Ba2NiF6 (I4/mmm): theory against experiment

Néel temperature: lab: 93 K | calculated: r2SCAN+U fit to orders, Monte Carlo 76 K; r2SCAN+U 76 K
Lattice constant a: lab: 4.054 Å (tetragonal) | calculated: r2SCAN meta-GGA 4.065 Å
Lattice constant c: lab: 16.341 Å (tetragonal) | calculated: r2SCAN meta-GGA 16.12 Å